DFT results

With DFT-PBEsol, we obtain for AlIn3Te4 (I422) a volume of 29.1 Å³/atom.